DFT results

[rev-vdW-DF2] ZrMoCN in No. 156: ΔHf = -0.55 eV atom⁻¹
[DFT-PBE] SnSSe, sheet: ΔHf = -0.37 eV atom⁻¹
[AM05] rock-salt YAs in Fm-3m: ΔHf = -1.55 eV atom⁻¹ [lab value: formation enthalpy = -77.4 kcal/mol, or -1.68 eV/atom (NaCl structure)]
[SevenNet-l3i5 (machine-learned potential)] Cs₂ZrBr₃I₃ in No. 160: ΔHf = -1.58 eV atom⁻¹
[SCAN] La₂MnSiO₆ in No. 123 (remark: doubtful: it includes the strain energy of another functional's geometry): ΔHf = -3.09 eV atom⁻¹
[MACE-MPA-0+D3(BJ) (machine-learned potential)] Al₄TeSe₂S in No. 156: ΔHf = -0.60 eV atom⁻¹
[DFT (LDA)] NiGaZn₂ in No. 123 (remark: doubtful: it includes the strain energy of another functional's geometry): ΔHf = -0.06 eV atom⁻¹
[PBE+U] NaV₅Nb₄O₁₈ in No. 8: ΔHf = -2.69 eV atom⁻¹
[PBE+D3(BJ)] TiNbS₃Te in No. 156: ΔHf = -1.06 eV atom⁻¹
[SCAN] TaNbVN₃ in No. 38 (remark: doubtful: it includes the strain energy of another functional's geometry): ΔHf = -1.30 eV atom⁻¹
[DFT-PBE] PbZnTe₂ in No. 166: ΔHf = -0.26 eV atom⁻¹
[PET-MAD-S 1.6 (machine-learned potential)] InAlGaSb3 in Cm: ΔHf = -0.22 eV atom⁻¹